crystal & symmetry & case & functional & result \\
\hline
Zr4MoC4N & P63/mmc & dilute Cu solute & r2SCAN & solution energy of Cu 1.64 eV; enthalpy of dissolution per Cu atom at saturation 1.64 eV; change in crystal volume on incorporating a single copper impurity 10.3 Å3; enthalpy of solution at saturation relative to that from the pure element 0.00 eV \\
orthorhombic W$_7$Re$_2$B$_4$C$_7$ & Pmm2 & dilute Cu impurity & r2SCAN & solution energy of Cu 3.16 eV; enthalpy of dissolution per Cu atom at saturation 3.16 eV; change in crystal volume on incorporating a single copper impurity -0.2 Å3; enthalpy of solution at saturation relative to that from the pure element 0.00 eV \\
orthorhombic Ta$_3$C$_2$ & Fddd & dilute Cu impurity & r2SCAN & solution energy of Cu 2.44 eV; enthalpy of dissolution per Cu atom at saturation 2.44 eV; change in crystal volume on incorporating a single copper impurity -1.1 Å3; enthalpy of solution at saturation relative to that from the pure element 0.00 eV \\
rhombohedral ordered Hf$_{0.25}$Ti$_{0.75}$C & R$\bar{3}$m & dilute Cu impurity & r2SCAN & solution energy of Cu 2.07 eV; enthalpy of dissolution per Cu atom at saturation 2.07 eV; change in crystal volume on incorporating a single copper impurity 9.9 Å3; enthalpy of solution at saturation relative to that from the pure element 0.00 eV \\
Ta2CN & P63/mmc & dilute Cu solute & r2SCAN & solution energy of Cu 1.97 eV; enthalpy of dissolution per Cu atom at saturation 1.97 eV; change in crystal volume on incorporating a single copper impurity -0.7 Å3; enthalpy of solution at saturation relative to that from the pure element 0.00 eV \\
orthorhombic Zr$_3$C$_2$ & Fddd & dilute Cu impurity & r2SCAN & solution energy of Cu 2.05 eV; enthalpy of dissolution per Cu atom at saturation 2.42 eV; change in crystal volume on incorporating a single copper impurity 10.3 Å3; enthalpy of solution at saturation relative to that from the pure element 0.37 eV \\
orthorhombic TaNbC & Pnma & dilute Cu impurity & r2SCAN & solution energy of Cu 2.81 eV; enthalpy of dissolution per Cu atom at saturation 2.81 eV; change in crystal volume on incorporating a single copper impurity -3.6 Å3; enthalpy of solution at saturation relative to that from the pure element 0.00 eV \\
trigonal Nb$_4$Al$_4$Si$_4$C$_{11}$ & P3m1 & dilute Cu impurity & r2SCAN & solution energy of Cu 2.31 eV; enthalpy of dissolution per Cu atom at saturation 2.48 eV; change in crystal volume on incorporating a single copper impurity -0.6 Å3 \\
TiRhSi & Pnma & dilute Cu solute & r2SCAN & solution energy of Cu -0.12 eV; enthalpy of dissolution per Cu atom at saturation 0.00 eV; change in crystal volume on incorporating a single copper impurity -2.0 Å3; enthalpy of solution at saturation relative to that from the pure element 0.12 eV \\
tetragonal CoFeN$_2$ & I$\bar{4}$2d & dilute Cu impurity & r2SCAN & solution energy of Cu 0.88 eV; enthalpy of dissolution per Cu atom at saturation 0.88 eV; change in crystal volume on incorporating a single copper impurity -0.5 Å3; enthalpy of solution at saturation relative to that from the pure element 0.00 eV \\
cubic Ti$_4$C$_3$N & Pm$\bar{3}$m & dilute Cu impurity & PBEsol & solution energy of Cu 2.39 eV; enthalpy of dissolution per Cu atom at saturation 2.39 eV; change in crystal volume on incorporating a single copper impurity 10.6 Å3; enthalpy of solution at saturation relative to that from the pure element 0.00 eV \\
trigonal Ta$_6$CN & P$\bar{3}$1c & dilute Cu impurity & r2SCAN & solution energy of Cu 1.55 eV; enthalpy of dissolution per Cu atom at saturation 1.70 eV; change in crystal volume on incorporating a single copper impurity -3.2 Å3; enthalpy of solution at saturation relative to that from the pure element 0.15 eV \\
rhombohedral TiW$_2$Co$_9$ & R$\bar{3}$m & dilute Cu impurity & r2SCAN & solution energy of Cu 0.10 eV; enthalpy of dissolution per Cu atom at saturation 0.10 eV; change in crystal volume on incorporating a single copper impurity 1.1 Å3; enthalpy of solution at saturation relative to that from the pure element 0.00 eV \\
hexagonal ScHfVMo$_3$C$_6$ & P$\bar{6}$c2 & dilute Cu impurity & r2SCAN & solution energy of Cu 3.18 eV; enthalpy of dissolution per Cu atom at saturation 3.18 eV; change in crystal volume on incorporating a single copper impurity -4.6 Å3; enthalpy of solution at saturation relative to that from the pure element 0.00 eV \\
B2 FeCo & Pm-3m & dilute Cu solute & r2SCAN & solution energy of Cu 0.40 eV; enthalpy of dissolution per Cu atom at saturation 0.40 eV; change in crystal volume on incorporating a single copper impurity -1.5 Å3; enthalpy of solution at saturation relative to that from the pure element 0.00 eV \\
trigonal MgTi$_2$CN$_2$ & P$\bar{3}$m1 & dilute Cu impurity & r2SCAN & solution energy of Cu 2.75 eV; enthalpy of dissolution per Cu atom at saturation 2.86 eV; change in crystal volume on incorporating a single copper impurity 9.5 Å3; enthalpy of solution at saturation relative to that from the pure element 0.11 eV \\
monoclinic W$_5$Mo$_7$ & P2/m & dilute Cu impurity & r2SCAN & solution energy of Cu 1.20 eV; enthalpy of dissolution per Cu atom at saturation 1.20 eV; change in crystal volume on incorporating a single copper impurity -3.2 Å3; enthalpy of solution at saturation relative to that from the pure element 0.00 eV \\
tetragonal TaMoC & P4/nmm & dilute Cu impurity & r2SCAN & solution energy of Cu 0.77 eV; enthalpy of dissolution per Cu atom at saturation 0.77 eV; change in crystal volume on incorporating a single copper impurity -2.9 Å3; enthalpy of solution at saturation relative to that from the pure element 0.00 eV \\
orthorhombic V$_5$B$_6$ & Pmma & dilute Cu impurity & r2SCAN & solution energy of Cu 1.96 eV; enthalpy of dissolution per Cu atom at saturation 1.96 eV; change in crystal volume on incorporating a single copper impurity 0.3 Å3; enthalpy of solution at saturation relative to that from the pure element 0.00 eV \\
orthorhombic ScWB$_2$ & Cmcm & dilute Cu impurity & r2SCAN & solution energy of Cu 1.13 eV; enthalpy of dissolution per Cu atom at saturation 1.28 eV; change in crystal volume on incorporating a single copper impurity -0.6 Å3; enthalpy of solution at saturation relative to that from the pure element 0.15 eV \\
CsK2 & Fd-3m & dilute Cu solute & PBEsol & solution energy of Cu 1.74 eV; enthalpy of dissolution per Cu atom at saturation 1.74 eV; change in crystal volume on incorporating a single copper impurity -112.4 Å3; enthalpy of solution at saturation relative to that from the pure element 0.00 eV \\
orthorhombic HfGe & Pnma & dilute Cu impurity & r2SCAN & solution energy of Cu 0.35 eV; enthalpy of dissolution per Cu atom at saturation 0.62 eV; change in crystal volume on incorporating a single copper impurity -2.2 Å3; Cu–vacancy binding energy -0.03 eV \\
monoclinic Zr$_5$N$_2$ & C2/c & dilute Cu impurity & r2SCAN & solution energy of Cu 1.26 eV; enthalpy of dissolution per Cu atom at saturation 1.86 eV; change in crystal volume on incorporating a single copper impurity 13.7 Å3; enthalpy of solution at saturation relative to that from the pure element 0.60 eV \\
hexagonal WMo$_2$C$_3$ & P$\bar{6}$2m & dilute Cu impurity & r2SCAN & solution energy of Cu 3.96 eV; enthalpy of dissolution per Cu atom at saturation 3.96 eV; change in crystal volume on incorporating a single copper impurity -0.8 Å3; enthalpy of solution at saturation relative to that from the pure element 0.00 eV \\